Simulation summary

Formula  Symmetry  System  Theory  Remark  Result
cubic GdHg  Pm-3m  -  PBEsol+SOC  -  density of electronic states g(E) within roughly 0.2 eV on either side of the Fermi level 1.569 states/eV per atom; maximum spin magnetic moment on a single atom 6.855 μB; max. abs. orbital moment on a single atom 0.087 μB
tetragonal Ni3Fe(100) surface  P4/nmm  6.1 Å thick layer  BLYP  -  density of electronic states g(E) within roughly 0.2 eV on either side of the Fermi level 1.402 states/eV per atom; spin polarisation of the electronic states near the Fermi level -76.27 %; maximum spin magnetic moment on a single atom 2.932 μB
trigonal Ti3TaGa2C2(11-20) surface  P3m1  7.6 Å thick layer  DFT-PBEsol  -  density of electronic states g(E) within roughly 0.2 eV on either side of the Fermi level 0.669 states/eV per atom
cubic TiPdNiSn(110) surface  F-43m  4.4 Å thick layer  hybrid DFT (HSE06)  -  density of electronic states g(E) within roughly 0.2 eV on either side of the Fermi level 0.546 states/eV per atom
tetragonal CaTaGe(101) surface  P4/nmm  10.8 Å thick layer  AM05  -  density of electronic states g(E) within roughly 0.2 eV on either side of the Fermi level 0.615 states/eV per atom
rhombohedral Ta4Mo3(11-20) surface  R3m  4.5 Å thick layer  hybrid DFT (HSE06)  -  density of electronic states g(E) within roughly 0.2 eV on either side of the Fermi level 0.981 states/eV per atom
Cr2Rh3Pt4  C2/m  (100) surface, 8.1 Å film  vdW-DF-cx  not the ground state; doubtful  density of electronic states g(E) within roughly 0.2 eV on either side of the Fermi level 1.427 states/eV per atom; spin polarisation of the electronic states near the Fermi level 34.72 %; maximum spin magnetic moment on a single atom 3.116 μB
Pt2PdGe4  R-3m  (10-11) surface, 10.2 Å film  r²SCAN+SOC  -  density of electronic states g(E) within roughly 0.2 eV on either side of the Fermi level 0.405 states/eV per atom
MgYPd4Sn2  R-3m  (11-20) surface, 4.6 Å film  DFT-PBEsol  doubtful  density of electronic states g(E) within roughly 0.2 eV on either side of the Fermi level 0.638 states/eV per atom
Ti2NiAs  P21/m  (001) surface, 13.1 Å film  r²SCAN+rVV10  -  density of electronic states g(E) within roughly 0.2 eV on either side of the Fermi level 0.978 states/eV per atom
rhombohedral Sr2Ca2Zn3  R-3m  -  hybrid DFT (HSE06)  -  density of electronic states g(E) within roughly 0.2 eV on either side of the Fermi level 0.559 states/eV per atom
hexagonal Ru4Rh3(0001) surface  P6_3/m  8.5 Å thick layer  DFT (LDA)  -  density of electronic states g(E) within roughly 0.2 eV on either side of the Fermi level 1.372 states/eV per atom
orthorhombic LiO3(010) surface  Imm2  5.0 Å thick layer  hybrid DFT (HSE06)  -  density of electronic states g(E) within roughly 0.2 eV on either side of the Fermi level 0.131 states/eV per atom
SrRhZnIn  R3m  (11-20) surface, 6.6 Å film  hybrid DFT (HSE06)  -  density of electronic states g(E) within roughly 0.2 eV on either side of the Fermi level 0.517 states/eV per atom
monoclinic Au2Ga5(001) surface  C2/c  9.8 Å thick layer  PBEsol+D3(BJ)  -  density of electronic states g(E) within roughly 0.2 eV on either side of the Fermi level 0.320 states/eV per atom
TiPdIn  P-62m  -  vdW-DF  -  density of electronic states g(E) within roughly 0.2 eV on either side of the Fermi level 0.725 states/eV per atom; spin polarisation of the electronic states near the Fermi level -12.43 %; maximum spin magnetic moment on a single atom 0.192 μB
YCuPb  -  (10-10) film, about 8 Å thick, with Ni for the outermost Cu  DFT (r2SCAN)  -  density of electronic states g(E) within roughly 0.2 eV on either side of the Fermi level 0.682 states/eV per atom
tetragonal CaCo2Si2(100) surface  I4/mmm  11.5 Å thick layer  hybrid DFT (HSE06)  -  density of electronic states g(E) within roughly 0.2 eV on either side of the Fermi level 0.347 states/eV per atom
tetragonal IrCu3(100) surface  P4/nmm  8.0 Å thick layer  DFT (r2SCAN)  -  density of electronic states g(E) within roughly 0.2 eV on either side of the Fermi level 0.584 states/eV per atom
tetragonal FeCoNi3  I4mm  -  hybrid DFT (HSE06)  -  density of electronic states g(E) within roughly 0.2 eV on either side of the Fermi level 0.394 states/eV per atom; spin polarisation of the electronic states near the Fermi level -52.29 %; maximum spin magnetic moment on a single atom 3.175 μB
orthorhombic ScNiAl2  Cmcm  -  DFT (LDA)  -  density of electronic states g(E) within roughly 0.2 eV on either side of the Fermi level 0.440 states/eV per atom
Ti2Pt  I4/mmm  -  vdW-DF-cx  -  density of electronic states g(E) within roughly 0.2 eV on either side of the Fermi level 0.604 states/eV per atom; average electron speed at the Fermi level 4.640 10⁵ m/s
orthorhombic CaLaNiCu  Amm2  -  optPBE-vdW  -  density of electronic states g(E) within roughly 0.2 eV on either side of the Fermi level 0.771 states/eV per atom; average electron speed at the Fermi level 3.423 10⁵ m/s
Au5Cu4  -  (001) film, about 7 Å thick, with Ag for the outermost Au  SOGGA  -  density of electronic states g(E) within roughly 0.2 eV on either side of the Fermi level 0.267 states/eV per atom